DFT results

When an O atom (bonded to 2 In and 2 Ga; 2.58 Å from the defect) at an O vacancy holding one H (charge +1; as H on metal; the missing O was bonded to 1 In, 1 Ga and 1 Zn; nearest metals Ga at 2.0 Å, In at 2.3 Å, Zn at 2.5 Å, Ga at 2.8 Å and Ga at 3.2 Å) in InGaZnO₄ (amorphous) is calculated with r2SCAN meta-GGA (remark: not checked against measurements; a learned potential made the glass; without the cell's charged background, about 0.2 eV higher per unit of positive charge; with the core hole its sign may differ), the initial-state ΔBE(O 1s) vs. the O mean in the defect-free film is 0.60 eV and the initial-state oxygen 1s core-electron binding energy minus that of the same atom without the defect is 0.10 eV.